{"compound": "CaLa2O", "space_group": "No. 166", "system": "no spin", "method": "r2SCAN meta-GGA", "shear elastic modulus [GPa]": 13.5, "Young's modulus [GPa]": 36.2}
{"compound": "ilmenite-type MgSiO3", "method": "r2SCAN meta-GGA", "shear elastic modulus [GPa]": 134, "Young's modulus [GPa]": 332, "expt.": "shear modulus 132 GPa (ilmenite, 298 K, Voigt-Reuss-Hill average); MgSiO3 (phase not stated): Young's modulus 90 GPa (ceramic)"}
{"compound": "B-Ta2O5", "space_group": "No. 15", "method": "r2SCAN meta-GGA", "shear elastic modulus [GPa]": 78, "Young's modulus [GPa]": 197, "expt.": "Ta2O5 (phase not stated): shear modulus 58 GPa (effective C44 of textured sputtered film, surface acoustic waves), Young's modulus 119 GPa (film, e-beam deposited on Co-Cr substrate)"}
{"compound": "NiGeO2", "space_group": "No. 4", "method": "r2SCAN+U", "shear elastic modulus [GPa]": 29, "Young's modulus [GPa]": 58}
{"compound": "Y3Sc2Sb3", "space_group": "P63/mcm", "method": "r2SCAN meta-GGA", "shear elastic modulus [GPa]": 44, "Young's modulus [GPa]": 110}
{"compound": "LiAgAl2Se4", "space_group": "I-4", "method": "r2SCAN meta-GGA", "shear elastic modulus [GPa]": 19, "Young's modulus [GPa]": 51}
{"compound": "Fe2CoGe", "space_group": "No. 216", "method": "r2SCAN meta-GGA", "shear elastic modulus [GPa]": 76, "Young's modulus [GPa]": 201}
{"compound": "CaNi2P4", "space_group": "No. 70", "method": "r2SCAN meta-GGA", "shear elastic modulus [GPa]": 48, "Young's modulus [GPa]": 125}
{"compound": "Li5Hf3Se8", "space_group": "P4332", "method": "r2SCAN+rVV10", "shear elastic modulus [GPa]": 34.1, "Young's modulus [GPa]": 84}
{"compound": "Ag2InGaTe2Se2", "space_group": "C2", "method": "r2SCAN+rVV10", "shear elastic modulus [GPa]": 14, "Young's modulus [GPa]": 39}
{"compound": "YNb2Fe9", "space_group": "R-3m", "method": "r2SCAN meta-GGA", "shear elastic modulus [GPa]": 88, "Young's modulus [GPa]": 221}
{"compound": "La2NiSn6", "space_group": "Amm2", "method": "r2SCAN meta-GGA", "shear elastic modulus [GPa]": 42, "Young's modulus [GPa]": 104}
{"compound": "beta-Si3N4", "space_group": "No. 176", "method": "r2SCAN meta-GGA", "shear elastic modulus [GPa]": 131, "Young's modulus [GPa]": 336, "expt.": "shear modulus 123 GPa (β), Young's modulus 317 GPa (β, ceramic, isotropic polycrystal)"}
{"compound": "CrVS3", "space_group": "P-1", "method": "r2SCAN meta-GGA", "shear elastic modulus [GPa]": 51.1, "Young's modulus [GPa]": 124}
{"compound": "LiCdPS4", "space_group": "No. 82", "method": "r2SCAN meta-GGA", "shear elastic modulus [GPa]": 11, "Young's modulus [GPa]": 30}
{"compound": "Mg3In", "space_group": "No. 194", "method": "r2SCAN meta-GGA", "shear elastic modulus [GPa]": 13.8, "Young's modulus [GPa]": 37.5}
{"compound": "cubic perovskite LiBaH3", "method": "r2SCAN meta-GGA", "shear elastic modulus [GPa]": 41, "Young's modulus [GPa]": 91}
{"compound": "Ca2OI2", "space_group": "No. 72", "method": "r2SCAN+rVV10", "shear elastic modulus [GPa]": 8, "Young's modulus [GPa]": 22}
{"compound": "Co8H", "space_group": "No. 166", "method": "r2SCAN meta-GGA", "shear elastic modulus [GPa]": 106, "Young's modulus [GPa]": 270}
{"compound": "TaMoN", "space_group": "No. 129", "method": "DFT (PBEsol)", "shear elastic modulus [GPa]": 185, "Young's modulus [GPa]": 466}
{"compound": "ZrSbSe", "space_group": "No. 71", "method": "r2SCAN+rVV10", "shear elastic modulus [GPa]": 53, "Young's modulus [GPa]": 132}
{"compound": "Zr2Zn2Al", "space_group": "I4/mmm", "method": "r2SCAN meta-GGA", "shear elastic modulus [GPa]": 54, "Young's modulus [GPa]": 138}
{"compound": "HgCdSeS", "space_group": "No. 9", "method": "r2SCAN meta-GGA", "shear elastic modulus [GPa]": 15, "Young's modulus [GPa]": 42}
{"compound": "Li2ZnSnTe4", "space_group": "I-4", "method": "r2SCAN+rVV10", "shear elastic modulus [GPa]": 13, "Young's modulus [GPa]": 33}
{"compound": "Y2Ni2Ga7Ge", "space_group": "No. 38", "method": "r2SCAN meta-GGA", "shear elastic modulus [GPa]": 52, "Young's modulus [GPa]": 132}
{"compound": "Ti4ZnN2", "space_group": "No. 63", "method": "r2SCAN meta-GGA", "shear elastic modulus [GPa]": 124, "Young's modulus [GPa]": 307}
{"compound": "Ti4CN3", "space_group": "R-3m", "method": "r2SCAN meta-GGA", "shear elastic modulus [GPa]": 206, "Young's modulus [GPa]": 499}
{"compound": "Na3BiO4", "space_group": "No. 13", "method": "r2SCAN meta-GGA", "shear elastic modulus [GPa]": 45, "Young's modulus [GPa]": 111}
{"compound": "Ca5Zn3", "space_group": "I4/mcm", "method": "r2SCAN meta-GGA", "shear elastic modulus [GPa]": 10, "Young's modulus [GPa]": 27}
{"compound": "Lu2Mn2O7", "space_group": "Fd-3m", "method": "r2SCAN meta-GGA", "shear elastic modulus [GPa]": 126, "Young's modulus [GPa]": 318}
{"compound": "Mo5B6", "space_group": "No. 65", "method": "r2SCAN meta-GGA", "shear elastic modulus [GPa]": 204, "Young's modulus [GPa]": 505}
{"compound": "YZrN2", "space_group": "No. 166", "method": "r2SCAN meta-GGA", "shear elastic modulus [GPa]": 156, "Young's modulus [GPa]": 378}